DFT results

formula, space group, theory, result
orthorhombic VMoSe4, Pmma, r²SCAN+rVV10, mean density of states in a window of roughly ±0.4 eV centred on EF 0.383 states/eV per atom; electron spin polarization in an energy window around EF -25.43 %; largest on-site spin moment 0.983 μB
hexagonal GaAu, P63/mmc, r2SCAN, ΔEf -0.2 eV per atom